{"formula": "Cs3PS3", "sg": "R3m, no. 160", "xc": "PBEsol", "cell volume per atom [Å³/atom]": 32.7}
{"formula": "CrSbS3", "sg": "Pnma, no. 62", "xc": "HSE06", "cell volume per atom [Å³/atom]": 20.9}